Calculated properties

Task: estimate the DFT-PBEsol result for orthorhombic AlLaO3 [Imma].
Answer: ρ_calc 6.580 g cm⁻³, mean nearest-neighbour distance 2.010 angstrom, lattice parameter a 5.340 angstrom, lattice parameter b 7.540 angstrom, unit cell dimension c 5.363 angstrom and mean Al-site bond distance (CN = 6) 1.900 angstrom
Measurements on AlLaO3 (pseudocubic perovskite, R-3c) find a density of 6.51 g/cm³ (single crystal, 298 K).

Q: What does DFT-PBEsol give for CrPt6Sn [P4/mmm]?
A: The ρ_calc is 18.29 g cm⁻³, the mean nearest-neighbour distance is 2.736 angstrom, the lattice parameter a is 3.928 angstrom, the unit cell dimension c is 7.890 angstrom and the mean Pt-site bond distance (CN = 12) is 2.782 angstrom.

Q: What does rVV10 give for rhombohedral HgI2 [R-3m]?
A: The ρ_calc is 6.800 g cm⁻³, the mean nearest-neighbour distance is 3.086 angstrom, the lattice parameter a is 4.362 angstrom, the unit cell dimension c is 40.40 angstrom and the mean Hg-site bond distance (CN = 6) is 3.086 angstrom.
In experiments on HgI2 (α (red, tetragonal), P42/nmc), the density is 6.3 g/cm³.

Task: estimate the DFT-r2SCAN result for cubic AlBiH6 [Fm-3m].
Answer: ρ_calc 3.553 g cm⁻³, mean nearest-neighbour distance 1.786 angstrom, lattice parameter a 7.677 angstrom and first-shell ⟨d⟩ at the H site 1.741 angstrom

Q: What does DFT-r2SCAN give for PtPdGe2Si2 [R-3m]?
A: The ρ_calc is 8.145 g cm⁻³, the mean nearest-neighbour distance is 2.536 angstrom, the lattice parameter a is 4.198 angstrom, the unit cell dimension c is 20.15 angstrom and the mean Pt-site bond distance (CN = 8) is 2.567 angstrom.

Task: estimate the DFT-r2SCAN result for hexagonal Ge2RuTl3Y3 [P-62m].
Answer: ρ_calc 9.104 g cm⁻³, mean nearest-neighbour distance 2.884 angstrom, lattice parameter a 7.451 angstrom, unit cell dimension c 4.273 angstrom and mean Tl-site bond distance (CN = 6) 2.953 angstrom

Q: What does DFT-r2SCAN give for orthorhombic CaMgS2 [Pmmn]?
A: The ρ_calc is 2.479 g cm⁻³, the mean nearest-neighbour distance is 2.521 angstrom, the lattice parameter a is 3.848 angstrom, the lattice parameter b is 4.884 angstrom, the unit cell dimension c is 9.161 angstrom and the mean Ca-site bond distance (CN = 7) is 3.031 angstrom.

Q: What does r2SCAN+D3(BJ) give for triclinic C8H24Cl2AgN4O8 [P-1]?
A: The ρ_calc is 1.919 g cm⁻³, the mean nearest-neighbour distance is 1.196 angstrom, the lattice parameter a is 7.677 angstrom, the lattice parameter b is 7.949 angstrom, the unit cell dimension c is 8.308 angstrom and the mean Ag-site bond distance (CN = 4) is 2.222 angstrom.

Task: estimate the DFT-r2SCAN result for hexagonal NaPdSb [P63/mmc].
Answer: ρ_calc 7.020 g cm⁻³, mean nearest-neighbour distance 2.841 angstrom, lattice parameter a 4.767 angstrom, unit cell dimension c 6.039 angstrom and mean Na-site bond distance (CN = 12) 3.119 angstrom

Task: estimate the DFT-HSE06 result for ZnPbO3 [R-3].
Answer: ρ_calc 8.707 g cm⁻³ and mean nearest-neighbour distance 2.067 angstrom

Task: estimate the DFT-HSE06 result for rhombohedral Al3O12Sc3W [R3].
Answer: ρ_calc 4.956 g cm⁻³, mean nearest-neighbour distance 1.898 angstrom, lattice parameter a 9.087 angstrom, unit cell dimension c 8.316 angstrom and mean Al-site bond distance (CN = 6) 2.020 angstrom

Task: estimate the HSE06+D3 result for C36H30S6 [P-1].
Answer: ρ_calc 1.393 g cm⁻³, mean nearest-neighbour distance 1.209 angstrom, lattice parameter a 5.148 angstrom, lattice parameter b 8.240 angstrom, unit cell dimension c 19.07 angstrom and mean S-site bond distance (CN = 2) 1.769 angstrom

Task: estimate the DFT-HSE06 result for Al3Cu3SeS5 [P31m].
Answer: ρ_calc 4.150 g cm⁻³, mean nearest-neighbour distance 2.315 angstrom, lattice parameter a 6.127 angstrom, unit cell dimension c 6.288 angstrom and mean Al-site bond distance (CN = 6) 2.450 angstrom

Q: What does DFT-r2SCAN give for tetragonal Au4Li4Pt [I4/mmm]?
A: The ρ_calc is 12.18 g cm⁻³, the mean nearest-neighbour distance is 2.699 angstrom, the lattice parameter a is 8.368 angstrom, the unit cell dimension c is 3.934 angstrom and the mean Li-site bond distance (CN = 12) is 2.773 angstrom.

Task: estimate the DFT-HSE06 result for cubic Ba2GaO6Sb [Fm-3m].
Answer: ρ_calc 7.161 g cm⁻³, mean nearest-neighbour distance 2.170 angstrom, lattice parameter a 8.049 angstrom and mean Sb-site bond distance (CN = 6) 1.998 angstrom

Task: estimate the DFT-PBEsol result for monoclinic BiS3Sb [C2/m].
Answer: ρ_calc 5.929 g cm⁻³, mean nearest-neighbour distance 2.511 angstrom, lattice parameter a 15.94 angstrom, lattice parameter b 3.732 angstrom, unit cell dimension c 8.255 angstrom and conventional-cell β 103.1 deg

Task: estimate the DFT-r2SCAN result for orthorhombic Ag6Cu2In [Immm].
Answer: ρ_calc 9.928 g cm⁻³, mean nearest-neighbour distance 2.770 angstrom, lattice parameter a 4.021 angstrom, lattice parameter b 8.582 angstrom, unit cell dimension c 8.620 angstrom and mean Ag-site bond distance (CN = 12) 2.861 angstrom

Q: What does r2SCAN+D3(BJ) give for ZrSSe [Cm]?
A: The ρ_calc is 4.655 g cm⁻³, the mean nearest-neighbour distance is 2.586 angstrom, the lattice parameter a is 12.82 angstrom, the lattice parameter b is 3.626 angstrom, the unit cell dimension c is 6.273 angstrom and the conventional-cell β is 98.33 deg.

Task: estimate the DFT-r2SCAN result for CrRuCo4Al2 [R-3m].
Answer: ρ_calc 7.731 g cm⁻³, mean nearest-neighbour distance 2.465 angstrom, lattice parameter a 4.065 angstrom, unit cell dimension c 19.93 angstrom and mean Ru-site bond distance (CN = 8) 2.491 angstrom

Q: What does DFT-r2SCAN give for Mg2La3AlO8 [Amm2]?
A: The ρ_calc is 5.692 g cm⁻³, the mean nearest-neighbour distance is 1.986 angstrom, the lattice parameter a is 5.505 angstrom, the lattice parameter b is 5.474 angstrom, the unit cell dimension c is 12.01 angstrom and the mean Al-site bond distance (CN = 5) is 2.099 angstrom.

Task: estimate the DFT-r2SCAN result for rhombohedral S5Se2Sn7 [R-3m].
Answer: ρ_calc 5.397 g cm⁻³, mean nearest-neighbour distance 2.923 angstrom, lattice parameter a 4.151 angstrom, unit cell dimension c 71.09 angstrom and mean Sn-site bond distance (CN = 6) 2.934 angstrom

Task: estimate the r2SCAN+rVV10 result for monoclinic HfPt2Se6 [C2/m].
Answer: ρ_calc 8.354 g cm⁻³, mean nearest-neighbour distance 2.536 angstrom, lattice parameter a 13.87 angstrom, lattice parameter b 3.730 angstrom, unit cell dimension c 8.305 angstrom and conventional-cell β 105.3 deg

Task: estimate the DFT-r2SCAN result for Sc4AgNi2Mg [R-3m].
Answer: ρ_calc 4.877 g cm⁻³, mean nearest-neighbour distance 2.826 angstrom, lattice parameter a 4.677 angstrom, unit cell dimension c 23.16 angstrom and mean Mg-site bond distance (CN = 8) 2.904 angstrom

Q: What does DFT-r2SCAN give for IrCo2Pt2 [P4/n]?
A: The ρ_calc is 17.17 g cm⁻³, the mean nearest-neighbour distance is 2.568 angstrom, the lattice parameter a is 6.044 angstrom, the unit cell dimension c is 7.415 angstrom and the mean Pt-site bond distance (CN = 12) is 2.730 angstrom.

Task: estimate the DFT-r2SCAN result for rhombohedral AlAs5In6Sb2 [R3m].
Answer: ρ_calc 5.358 g cm⁻³, mean nearest-neighbour distance 2.649 angstrom, lattice parameter a 4.365 angstrom, unit cell dimension c 75.17 angstrom and mean As-site bond distance (CN = 4) 2.650 angstrom

Q: What does DFT-PBEsol give for CuZn7 [R-3m]?
A: The ρ_calc is 7.951 g cm⁻³, the mean nearest-neighbour distance is 2.651 angstrom, the lattice parameter a is 5.419 angstrom, the unit cell dimension c is 12.84 angstrom and the mean Cu-site bond distance (CN = 12) is 2.680 angstrom.

Task: estimate the DFT-PBEsol result for tetragonal Fe5Ga2Mn [I4/mmm].
Answer: ρ_calc 8.529 g cm⁻³, mean nearest-neighbour distance 2.454 angstrom, lattice parameter a 4.193 angstrom, unit cell dimension c 10.49 angstrom and first-shell ⟨d⟩ at the Fe site 2.610 angstrom

Task: estimate the DFT-PBEsol result for rhombohedral HfMo2N4V [R3m].
Answer: ρ_calc 9.846 g cm⁻³, mean nearest-neighbour distance 2.091 angstrom, lattice parameter a 3.092 angstrom, unit cell dimension c 29.16 angstrom and mean Mo-site bond distance (CN = 6) 2.188 angstrom

Task: estimate the DFT-PBEsol result for tetragonal Au2CoFe4Pd [I4/mmm].
Answer: ρ_calc 12.31 g cm⁻³, mean nearest-neighbour distance 2.576 angstrom, lattice parameter a 3.753 angstrom, unit cell dimension c 14.99 angstrom and mean Au-site bond distance (CN = 12) 2.723 angstrom

Q: What does DFT-HSE06 give for monoclinic Na2S3Sb2Se [C2/m]?
A: The ρ_calc is 4.042 g cm⁻³, the mean nearest-neighbour distance is 2.696 angstrom, the lattice parameter a is 13.86 angstrom, the lattice parameter b is 8.089 angstrom, the unit cell dimension c is 8.228 angstrom and the conventional-cell β is 124.2 deg.

Task: estimate the DFT-r2SCAN result for tetragonal As7Ga8Sb [I-42m].
Answer: ρ_calc 5.326 g cm⁻³, mean nearest-neighbour distance 2.467 angstrom, lattice parameter a 5.729 angstrom, unit cell dimension c 22.88 angstrom and mean Ga-site bond distance (CN = 4) 2.480 angstrom

Task: estimate the DFT-r2SCAN result for Ni2O4Si spinel (ε_biax = +2% in the (001) plane).
Answer: ρ_calc 5.224 g cm⁻³, mean nearest-neighbour distance 1.773 angstrom, shortest center-to-vertex distance in the Ni coordination polyhedron 2.039 angstrom, maximum distance from Ni to its first-shell neighbors 2.100 angstrom and (001) out-of-plane strain -1.581 %
Experiment gives unstrained Ni2O4Si (γ (spinel), Fd-3m) a density of 5.348 g/cm³ (296 K, X-ray diffraction).